low-density non-crystalline InGaZnO4 (mass density 5.24 g/cm³), O atom (bonded to 1 In, 1 Ga and 1 Zn; 3.79 Å from the defect) at an O vacancy holding one H (charge -1; as H on metal; the missing O was bonded to 2 In and 2 Zn; nearest metals Zn at 2.1 Å, In at 2.2 Å, In at 2.3 Å, Zn at 2.3 Å and Ga at 3.4 Å) / r2SCAN (remark: such values missed their lab check; a learned potential made the glass; it may ionize in a larger cell; metals trap two of the electrons, and in HSE06 such forms are almost never as stable as charge +1) / ¹⁷O NMR quadrupolar coupling parameter C_Q 4.84 MHz / quadrupole asymmetry parameter η 0.51
amorphous oxide with a metal composition of In:Ga:Zn = 2:2:1, O atom (bonded to 2 In and 1 Ga; to 3 In and 1 Ga without the defect; 3.89 Å from the defect) at interstitial H (charge +1; as a hydroxyl; nearest metals In at 2.5 Å, In at 2.7 Å, In at 2.7 Å, In at 2.7 Å and Zn at 2.7 Å) / HSE06 on r2SCAN geometries (remark: such values missed their lab check; a learned potential made the glass; includes a lasting rearrangement of the glass) / ¹⁷O NMR quadrupolar coupling parameter C_Q 4.58 MHz
amorphous oxide with a metal composition of In:Ga:Zn = 3:1:1, O atom (bonded to 1 In and 2 Ga; 3.72 Å from the defect) at interstitial H (charge +1; as a hydroxyl; nearest metals In at 2.6 Å, Zn at 2.7 Å, In at 2.7 Å, Ga at 2.7 Å and In at 2.8 Å) / LAK on r2SCAN geometries (remark: such values missed their lab check; a learned potential made the glass) / ¹⁷O NMR quadrupolar coupling parameter C_Q 3.46 MHz
a-GaZnO (Ga:Zn = 1:1), O atom (bonded to 1 Ga and 3 Zn; 3.00 Å from the defect) at an O vacancy holding one H (charge -1; as H on metal; the missing O was bonded to 2 Ga and 2 Zn; nearest metals Ga at 1.3 Å, Zn at 1.8 Å, Zn at 2.1 Å, Zn at 3.2 Å and Zn at 3.4 Å) / HSE06 on r2SCAN geometries (remark: such values missed their lab check; a learned potential made the glass; metals trap two of the electrons, and in HSE06 such forms are almost never as stable as charge +1) / ¹⁷O NMR quadrupolar coupling parameter C_Q 3.83 MHz
a-GaZnO (Ga:Zn = 1:5), O atom (bonded to 4 Zn; 3.31 Å from the defect) at an O vacancy holding two H (charge +2; as one H on metal and a hydroxyl; the missing O was bonded to 4 Zn; nearest metals Zn at 2.1 Å, Zn at 2.2 Å, Zn at 2.3 Å, Zn at 2.8 Å and Zn at 3.7 Å) / LAK on r2SCAN geometries (remark: such values missed their lab check; a learned potential made the glass) / ¹⁷O NMR quadrupolar coupling parameter C_Q 1.96 MHz
a-InGaO (In:Ga = 1:1), O atom (bonded to 1 In and 2 Ga at 1.85 to 2.09 Å), quenched structure 3, no defects / r2SCAN (remark: such values missed their lab check; a learned potential made the glass) / ¹⁷O NMR quadrupolar coupling parameter C_Q 6.08 MHz / quadrupole asymmetry parameter η 0.53
amorphous In-Ga-Zn oxide (In:Ga:Zn = 4:1:1), O atom (bonded to 3 In at 2.06 to 2.11 Å), defect-free, quenched sample 3 / HSE06 on r2SCAN geometries (remark: such values missed their lab check; a learned potential made the glass) / ¹⁷O NMR quadrupolar coupling parameter C_Q 4.75 MHz
amorphous In-Zn oxide (In:Zn = 1:1), O atom (bonded to 2 In and 1 Zn; 3.21 Å from the defect) at an O vacancy (charge 0; the missing O was bonded to 1 In and 3 Zn; nearest metals Zn at 1.4 Å, Zn at 1.8 Å, Zn at 1.9 Å, In at 2.3 Å and Zn at 3.0 Å) / HSE06 on r2SCAN geometries (remark: such values missed their lab check; a learned potential made the glass) / ¹⁷O NMR quadrupolar coupling parameter C_Q 4.93 MHz
amorphous oxide with a metal composition of In:Ga:Zn = 10:1:1, O atom (bonded to 4 In; 1.81 Å from the defect) at an O vacancy holding one H (charge +1; as H on metal; the missing O was bonded to 4 In; nearest metals In at 2.1 Å, In at 2.2 Å, In at 2.3 Å, In at 2.6 Å and In at 3.5 Å) / r2SCAN (remark: such values missed their lab check; a learned potential made the glass; the sign means little, as η is near 1) / ¹⁷O NMR quadrupolar coupling parameter C_Q -2.49 MHz / quadrupole asymmetry parameter η 0.93
amorphous oxide with a metal composition of In:Ga:Zn = 2:1:1, O atom (bonded to 1 Ga and 2 Zn; to 1 Ga and 3 Zn without the defect; 3.32 Å from the defect) at an O vacancy (charge +2; the missing O was bonded to 1 In, 2 Ga and 1 Zn; nearest metals Ga at 2.1 Å, Ga at 2.2 Å, In at 2.7 Å, Ga at 3.0 Å and Zn at 3.1 Å) / HSE06 on r2SCAN geometries (remark: such values missed their lab check; a learned potential made the glass; includes a lasting rearrangement of the glass) / ¹⁷O NMR quadrupolar coupling parameter C_Q 5.59 MHz
amorphous oxide with a metal composition of In:Ga:Zn = 4:2:3, O atom (of a hydroxyl; neighbours Zn at 2.01 Å (which has 4 O), Zn at 2.26 Å (5 O), In at 2.32 Å (6 O); H at 0.970 Å; 0.97 Å from the defect) at interstitial H (charge -1; as a hydroxyl; nearest metals Zn at 2.3 Å, Zn at 2.5 Å, Zn at 2.7 Å, In at 2.7 Å and In at 2.8 Å) / LAK on r2SCAN geometries (remark: such values missed their lab check; a learned potential made the glass; it may ionize in a larger cell; metals trap two of the electrons, and in HSE06 such forms are almost never as stable as charge +1) / ¹⁷O NMR quadrupolar coupling parameter C_Q -6.71 MHz / quadrupole asymmetry parameter η 0.62
amorphous oxide with a metal composition of In:Ga:Zn = 3:1:2, O atom (bonded to 3 In at 2.12 to 2.23 Å), quenched structure 7, no defects / r2SCAN (remark: such values missed their lab check; a learned potential made the glass) / ¹⁷O NMR quadrupolar coupling parameter C_Q 2.16 MHz / quadrupole asymmetry parameter η 0.64
a-InGaO (In:Ga = 1:2), O atom (bonded to 3 Ga; 3.17 Å from the defect) at interstitial H (charge -1; as a hydroxyl; nearest metals In at 2.6 Å, In at 2.8 Å, Ga at 2.9 Å, Ga at 3.0 Å and Ga at 3.4 Å) / r2SCAN (remark: such values missed their lab check; a learned potential made the glass; metals trap two of the electrons, and in HSE06 such forms are almost never as stable as charge +1) / ¹⁷O NMR quadrupolar coupling parameter C_Q 2.99 MHz / quadrupole asymmetry parameter η 0.14
amorphous In-Ga-Zn oxide (In:Ga:Zn = 1:2:1), O atom (bonded to 1 In, 1 Ga and 1 Zn; 2.95 Å from the defect) at an O vacancy holding one H (charge +1; as H on metal; the missing O was bonded to 1 In, 2 Ga and 1 Zn; nearest metals Ga at 1.8 Å, Ga at 2.1 Å, In at 2.2 Å, Zn at 2.4 Å and Zn at 3.6 Å) / r2SCAN (remark: such values missed their lab check; a learned potential made the glass) / ¹⁷O NMR quadrupolar coupling parameter C_Q 4.40 MHz / quadrupole asymmetry parameter η 0.46
amorphous Ga-Zn oxide (Ga:Zn = 1:2), O atom (bonded to 2 Ga and 2 Zn at 1.86 to 2.15 Å), defect-free, quenched sample 2 / HSE06 on r2SCAN geometries (remark: such values missed their lab check; a learned potential made the glass) / ¹⁷O NMR quadrupolar coupling parameter C_Q 3.63 MHz
amorphous oxide with a metal composition of In:Ga:Zn = 1:1:4, O atom (bonded to 1 In, 1 Ga and 2 Zn; 2.66 Å from the defect) at interstitial H (charge -1; as H on metal; nearest metals Zn at 1.7 Å, In at 2.0 Å, Zn at 2.4 Å, Zn at 3.1 Å and Ga at 3.3 Å) / LAK on r2SCAN geometries (remark: such values missed their lab check; a learned potential made the glass; usually not the lowest form at this charge) / ¹⁷O NMR quadrupolar coupling parameter C_Q -3.65 MHz
In2O3 (amorphous), O atom (bonded to 4 In at 2.10 to 2.36 Å), quenched structure 4, no defects / r2SCAN with semicore states (remark: such values missed their lab check; a learned potential made the glass) / ¹⁷O NMR quadrupolar coupling parameter C_Q 2.55 MHz
amorphous In-Zn oxide (In:Zn = 1:3), O atom (bonded to 4 Zn at 1.98 to 2.01 Å), defect-free, quenched sample 2 / LAK on r2SCAN geometries (remark: such values missed their lab check; a learned potential made the glass) / ¹⁷O NMR quadrupolar coupling parameter C_Q 1.79 MHz
amorphous oxide with a metal composition of In:Ga:Zn = 2:1:2, O atom (bonded to 1 In, 1 Ga and 2 Zn; 3.64 Å from the defect) at interstitial H (charge +1; as a hydroxyl; nearest metals Ga at 2.3 Å, Zn at 2.4 Å, Ga at 2.5 Å, Ga at 2.9 Å and In at 3.3 Å) / r2SCAN (remark: such values missed their lab check; a learned potential made the glass; includes a lasting rearrangement of the glass) / ¹⁷O NMR quadrupolar coupling parameter C_Q -1.56 MHz / quadrupole asymmetry parameter η 0.17
amorphous oxide with a metal composition of In:Ga:Zn = 5:1:3, O atom (bonded to 2 In and 2 Zn; 3.56 Å from the defect) at an O vacancy (charge +2; the missing O was bonded to 3 In and 1 Zn; nearest metals In at 2.3 Å, In at 2.7 Å, Zn at 2.7 Å, In at 2.8 Å and In at 3.4 Å) / HSE06 on r2SCAN geometries (remark: such values missed their lab check; a learned potential made the glass; includes a lasting rearrangement of the glass) / ¹⁷O NMR quadrupolar coupling parameter C_Q -2.41 MHz
amorphous oxide with a metal composition of In:Ga:Zn = 2:1:3, O atom (bonded to 1 In and 3 Zn; 2.92 Å from the defect) at an O vacancy holding two H (charge +2; as one H on metal and a hydroxyl; the missing O was bonded to 1 In and 2 Zn; nearest metals Zn at 1.9 Å, In at 2.2 Å, Zn at 2.4 Å, In at 3.1 Å and Zn at 3.6 Å) / HSE06 on r2SCAN geometries (remark: such values missed their lab check; a learned potential made the glass) / ¹⁷O NMR quadrupolar coupling parameter C_Q 1.64 MHz
amorphous oxide with a metal composition of In:Ga:Zn = 1:4:1, O atom (bonded to 3 Ga; 3.51 Å from the defect) at interstitial H (charge +1; as a hydroxyl; nearest metals Ga at 2.5 Å, In at 2.7 Å, Ga at 2.8 Å, In at 3.1 Å and Ga at 3.2 Å) / r2SCAN (remark: such values missed their lab check; a learned potential made the glass) / ¹⁷O NMR quadrupolar coupling parameter C_Q 6.55 MHz / quadrupole asymmetry parameter η 0.10